DFT-HSE06 gives O vacancy with 2 added H atoms near the amorphous Al2O3/amorphous InGaZnO4 interface (within non-crystalline InGaZnO4, 1.6 Å from interface no. 2) (remark: one site in one model; shallow levels aren't counted; the passivant doesn't stay bonded at the defect; a nearby site is lower; a lower state of another sort isn't counted; includes a wider rearrangement of the stack) a stable charge state at the VBM of amorphous InGaZnO4 of 4 e and a stable charge state with the Fermi level at the conduction band minimum of a-InGaZnO4 of 2 e.

TASK predicts that V_O + 2 N (replacing 2 O beside the vacancy) near the a-InGaZnO4/a-SiO2 interface (model no. 2) (within non-crystalline InGaZnO4, 0.5 Å from interface no. 2) (remark: one site in one model; shallow levels aren't counted; the defect moves or rebonds away from this site; includes a wider rearrangement of the stack) has a stable charge state at the VBM of amorphous InGaZnO4 of 4 e and a stable charge state with the Fermi level at the conduction band minimum of a-InGaZnO4 of 0.00 e.